First-principles data

* monoclinic H6NC2OCl (P21/m, monoclinic), P substituting for C (next to 3 H), substitution level 1/8: PBEsol+D3 computed maximum bandgap in the neighbourhood of the Fermi energy 3.089 eV, computed occupied-unoccupied gap 0.625 eV
* trigonal LaCrP2O8 (P-3, trigonal), neutral Cr-on-P antisite, 36 atoms per supercell: DFT-HSE06 (remark: doubtful) computed maximum bandgap in the neighbourhood of the Fermi energy 2.437 eV
* triclinic ordered MoS0.25Se1.25Te0.5 (P1, triclinic): AK13 computed maximum bandgap in the neighbourhood of the Fermi energy 0.775 eV, computed occupied-unoccupied gap 0.775 eV
* tetragonal Sr2MnS2F2 (P-4m2, tetragonal), neutral Mn-on-Sr antisite, 28 atoms per supercell: DD-RSH-CAM computed maximum bandgap in the neighbourhood of the Fermi energy 3.974 eV, computed occupied-unoccupied gap 3.974 eV, net μ_spin per cell 5 μ_B, largest local spin magnetic moment μ_spin 4.562 μ_B
* cubic PdTl2F6 (Fm-3m, cubic), Sn substituting for Tl, substitution level 1/8: DFT-r2SCAN (remark: doubtful) computed maximum bandgap in the neighbourhood of the Fermi energy 1.064 eV
* rhombohedral ordered CdS0.75Se0.25 (R3m, rhombohedral), neutral vacancy on the Cd sublattice (site 1 of 8), 48 atoms per supercell: vdW-DF-cx computed maximum bandgap in the neighbourhood of the Fermi energy 0.676 eV, computed occupied-unoccupied gap 0.000 eV
* tetragonal CsRb2IrO4 (I-4m2, tetragonal), N substituting for O, substitution level 1/16: DFT-HSE06 computed maximum bandgap in the neighbourhood of the Fermi energy 1.667 eV, computed occupied-unoccupied gap 1.667 eV, net μ_spin per cell 7 μ_B, largest local spin magnetic moment μ_spin 0.972 μ_B
* MgAl2O4 (Cmcm), S substituting for O (next to 4 Al), 4.17% S: DFT-HSE06 computed maximum bandgap in the neighbourhood of the Fermi energy 6.105 eV, computed occupied-unoccupied gap 6.105 eV
* monoclinic ordered In0.375Ga0.25Al0.375P (Pm, monoclinic): DFT-HSE06 computed maximum bandgap in the neighbourhood of the Fermi energy 2.000 eV, computed occupied-unoccupied gap 2.000 eV
* monoclinic Cd2Zn4SSe5 (Cm, monoclinic), Hg substituting for Zn (site 4 of 4), substitution level 1/12: DFT-HSE06 computed maximum bandgap in the neighbourhood of the Fermi energy 1.873 eV, computed occupied-unoccupied gap 1.873 eV
* K3Ir2O6 (R-3), Na substituting for K, 1 in 12: r2SCAN50+SOC (remark: doubtful: the cells may be in different spin or electronic states, so their differences needn't come from the stated change) computed maximum bandgap in the neighbourhood of the Fermi energy 2.688 eV, computed occupied-unoccupied gap 2.688 eV
* monoclinic AgNCO (P21/m, monoclinic), H substituting for O, substitution level 1/8: HLE16 computed maximum bandgap in the neighbourhood of the Fermi energy 3.493 eV, computed occupied-unoccupied gap 0.876 eV
* Cu2HgSiS4 (Pmn21): HISS computed maximum bandgap in the neighbourhood of the Fermi energy 2.288 eV, computed occupied-unoccupied gap 2.288 eV
* orthorhombic ordered Mg0.5Cd1.5SnO4 (Imm2, orthorhombic): HISS computed maximum bandgap in the neighbourhood of the Fermi energy 3.250 eV, computed occupied-unoccupied gap 3.250 eV
* monoclinic Bi3InS6 (Cm, monoclinic): HSE06+D3(BJ) computed maximum bandgap in the neighbourhood of the Fermi energy 1.462 eV, computed occupied-unoccupied gap 1.462 eV
* monoclinic PbTi3O7 (P21/m, monoclinic): rev-vdW-DF2 computed maximum bandgap in the neighbourhood of the Fermi energy 2.043 eV, computed occupied-unoccupied gap 2.043 eV
* tetragonal AgCuAsO4 (I-4, tetragonal), neutral Cu-on-Ag antisite, 28 atoms per supercell: BEEF-vdW computed maximum bandgap in the neighbourhood of the Fermi energy 0.204 eV, computed occupied-unoccupied gap 0.000 eV
* monoclinic Y2O3 (C2/m, monoclinic), Sr substituting for Y (site 2 of 3), substitution level 1/12: DFT-PBEsol computed maximum bandgap in the neighbourhood of the Fermi energy 4.043 eV, computed occupied-unoccupied gap 0.000 eV [observed: undoped Y2O3 (cubic, Ia-3): band gap = 5.6 eV]
* orthorhombic B4P3Sb (Amm2, orthorhombic), neutral F interstitial, 64 atoms per supercell: DFT-HSE06 computed maximum bandgap in the neighbourhood of the Fermi energy 0.588 eV, computed occupied-unoccupied gap 0.000 eV
* 1T-PtS2, Fe substituting for Pt, 11.1% Fe-doped: r2SCAN+SOC (remark: doubtful: the moment doesn't fit the electron count, so bands are partly filled on this k-mesh) computed maximum bandgap in the neighbourhood of the Fermi energy 0.321 eV, computed occupied-unoccupied gap 0.000 eV [observed: undoped PtS2 (P-3m1): band gap = 0.95 eV (layer-type structure)]
* tetragonal ordered AlP0.25As0.5Sb0.25 (I-42m, tetragonal): DSH computed maximum bandgap in the neighbourhood of the Fermi energy 1.946 eV, computed occupied-unoccupied gap 1.946 eV
* In2B5N7 (Cm), Cd substituting for In (site 2 of 2), 16.7% Cd: DFT-PBEsol (remark: doubtful: the cells may differ in a second way, such as a distortion that only some of them made, so their differences needn't come from the stated change) computed maximum bandgap in the neighbourhood of the Fermi energy 0.644 eV
* orthorhombic Cs2PtSSe (Imm2, orthorhombic), Rb substituting for Cs, 25% Rb-doped: DFT-HSE06 computed maximum bandgap in the neighbourhood of the Fermi energy 2.158 eV, computed occupied-unoccupied gap 2.158 eV
* Cs2TaOCl5 (I4mm), neutral O vacancy, 36-atom cell: DD-r2SCANH computed maximum bandgap in the neighbourhood of the Fermi energy 3.411 eV, largest local spin magnetic moment μ_spin 1.409 μ_B